compound & space group & case & theory & remark & result \\
\hline
ordered Hf$_{0.5}$Zr$_{0.5}$O$_{2}$ & Pc, No. 7 & W atom occupying a Hf lattice site neighboring H at an interstitial site (W$_{\mathrm{Hf}}$–H$_{\mathrm{i}}$), μ$_{tot}$(q = +2) = 1 μB, μ$_{tot}$(q = +1) = 2 μB, q = +2 in a metastable atomic configuration & DD-r2SCAN & the pair isn't bound at some charges & mass-weighted displacement ΔQ between the charge states (+2/+1) 1.33 amu^½ Å; largest displacement of an atom between the charge states (+2/+1) 0.09 Å \\
α-cristobalite SiO$_{2}$(101) at a hydroxyl coverage of 4.9 nm⁻² (one OH per silanol Si) & - & reaction O-SiH2(NEt2)* + H2 → O-SiH3* + HNEt2 (co-reactant's ligand exchange; following O-H* + SiH2(NEt2)2 → O-SiH2(NEt2)* + HNEt2; the grafted Si is bonded to one O of the surface), in-plane supercell area of 1.63 nm² & r2SCAN+rVV10 & - & zero-point correction to the activation barrier (from the adsorbed state) 0.07 eV; zero-point correction to the transition-state energy (relative to the separated reactants) 0.10 eV; zero-point correction to the adsorption energy before reaction 0.04 eV; zero-point correction to the reaction energy (from the separated reactants to the separated products) 0.20 eV \\
bare monoclinic HfO2(-111) & - & N atom (bonded to 2 N, and to Hf of the surface) of intact adsorbed benzotriazole, coverage 0.76 per nm² & r2SCAN on r2SCAN+rVV10 geometries & at best metastable, as a reacted form is lower & Bader charge of N (ground state) -0.13 e \\
reaction Ni(CH2CHCH2)(Cp)* → Ni(CH2CHCH)(Cp)* + H* on Ni-terminated δ-Ni2Si(100) (axes b < a < c) precovered with 3.8 Cl per nm² & - & in-plane cell area 1.05 nm² & optB88-vdW//rev-vdW-DF2 & the same calculation in rev-vdW-DF2 missed its lab check on clean surfaces' barriers; the barrier may be too high, as the path starts above the reactants' lowest state; the layer rearranges into a higher form than its reference, and a lower one may exist & energy of the transition state relative to the gas-phase reactant -1.80 eV \\
an O vacancy with added 2 H near the interface of orthorhombic Hf0.5Zr0.5O2(100) on amorphous SiO2 & - & 0.6 Å into the amorphous SiO2 from interface 1 & HSE06 & one site in one model; includes a wider rearrangement of the stack; not checked against measurements & binding energy (positive if bound) relative to 2 free H atoms (charge +2 before and after) 4.27 eV \\
tetragonal Al3 Ru2 & I4/mmm, No. 139 & randomly distributed Ru_Al substitutional defects, 3.0 per 100 lattice sites, i.e. 5% of the Al sublattice, ferromagnetic initialization & PBEsol & relaxed without spin & typical distance from Ru to the nearest Ru 2.99 Å; typical distance from Ru to the nearest Al 2.51 Å; typical distance from Al to the nearest Al 2.70 Å \\
bare cubic TaN(100), distorted & - & Ta atom (bonded to 5 N, and to N of the surface) of intact adsorbed Ta(NMe2)5, coverage 0.65 per nm² & RPBE ΔSCF on r2SCAN+rVV10 geometries & its lab check passed, but had no case like this; the thin slab distorts; the surface is metastable, as it has a lower form; partly dissociated, with a bond stretched by over 18%; the slab is probably too thin, so it may be 0.4 eV off; its calibration, in a metal, may not carry over; less sure for a transition metal in a compound & core-level Ta 4f7/2 binding energy (from the Fermi level, calibrated to one measured line) 24.28 eV \\
thermal MoSi$_{2}$ ALD cycle MoOCl$_{4}$/purge/SiH$_{3}$Cl/purge on Si-terminated hex-MoSi$_{2}$(10$\bar{1}$1) & - & doses: 10 Pa for 2 s then 100 Pa for 10 s, with 5 s purges & a mean-field microkinetic model on rev-vdW-DF2 (worse than guessing on published processes) & this model missed its lab check; some by-products' volatility is assumed; whether it grows is reversed if a metal atom can join or leave the film with one halogen; saturation is unsure, as dense layers rebuild the surface; no growth of MoSi2; that may be false, as this functional puts deposition too far uphill & net Mo growth per cycle (100 °C) 0.00 atoms/nm²; net Si growth per cycle (100 °C) 0.00 atoms/nm² \\
bare Pt(111) facet & - & reaction GaMe3 → GaMe2* + Me* (dissociative adsorption), A = 1.07 nm² per surface cell & r2SCAN+rVV10 & not checked against measurements; its electronic state is in doubt & reaction energy (from the separated reactants to the product) -2.69 eV \\
amorphous gallium-zinc oxide (2:1 Ga:Zn) & - & O atom (bonded to 2 Ga and 1 Zn at 1.87 to 1.96 Å), defect-free, melt-quenched sample 4 & HSE06 on r2SCAN geometries & such values missed their lab check; a learned potential made the glass & quadrupole coupling C_Q of ¹⁷O 5.31 MHz \\
additional O atom in a-NbN & - & one cell, maximum saddle on the easiest long-range path, surrounding Nb at 1.97, 2.06, 2.10, 2.35 Å, zero-point energy excluded & r2SCAN & not checked against measurements; for H in metallic glasses such barriers are mostly above the measured ones; a learned potential made the glass & activation energy of permeation (per atom, from triplet O2 gas) -1.29 eV \\
bare Al(111) facet & - & reaction OMe* → H2C=O* + H* (ligand's decomposition on a metal; following MeOH → OMe* + H), A = 1.10 nm² per surface cell & r2SCAN+rVV10 & - & zero-point correction to the activation barrier -0.21 eV; zero-point correction to the reaction energy -0.17 eV \\
amorphous In-Ga-Zn oxide (In:Ga:Zn = 2:1:2) & - & Zn atom (bonded to 4 O; 3.28 Å from the defect) at an O vacancy holding two H (charge +2; as one H on metal and a hydroxyl; the missing O was bonded to 2 In and 1 Zn; nearest metals In at 1.8 Å, Zn at 2.5 Å, Zn at 2.7 Å, In at 2.8 Å and Zn at 3.2 Å) & LAK on r2SCAN geometries & such values missed their lab check; a learned potential made the glass; the structure isn't a minimum in HSE06; includes a lasting rearrangement of the glass; the sign means little, as η is near 1 & quadrupole coupling C_Q of ⁶⁷Zn 11.0 MHz \\
amorphous In-Ga oxide (In:Ga = 1:5) & - & Ga atom (bonded to 4 O; 3.50 Å from the defect) at an O vacancy (charge +2; the missing O was bonded to 3 Ga; nearest metals Ga at 1.8 Å, Ga at 1.9 Å, Ga at 3.3 Å, Ga at 3.5 Å and Ga at 3.6 Å) & LAK on r2SCAN geometries & such values missed their lab check; a learned potential made the glass; includes a lasting rearrangement of the glass & quadrupole coupling C_Q of ⁷¹Ga 26.1 MHz \\
amorphous indium-gallium oxide (2:1 In:Ga) & - & O atom (bonded to 3 In; 3.47 Å from the defect) at an O vacancy (charge 0; the missing O was bonded to 2 In and 1 Ga; nearest metals In at 1.9 Å, In at 2.1 Å, Ga at 2.2 Å, In at 3.6 Å and In at 3.6 Å) & r2SCAN & not checked against measurements; a learned potential made the glass; it may ionize in a larger cell; with the core hole its sign may differ & initial-state O 1s binding-energy shift (relative to its element's mean in the defect-free film) -0.24 eV; initial-state O 1s binding-energy shift (relative to the same atom without the defect) 0.10 eV \\
one Re atom on free-standing monolayer 1T-HfSe2 with two Se vacancies, one in each face and as close as they can be & - & - & rev-vdW-DF2 on r2SCAN+rVV10 geometries & the same calculation in r2SCAN+rVV10 missed its lab check; may not be converged; the empty opening is metastable & binding energy (at its deepest site, against the free atom, positive if bound) 5.81 eV; energy relative to the free atom (at the transition state for passing through) -4.87 eV; energy relative to an adatom on the pristine sheet (at its deepest site) -1.58 eV; energy relative to an adatom on the pristine sheet (at the transition state for passing through) -0.65 eV \\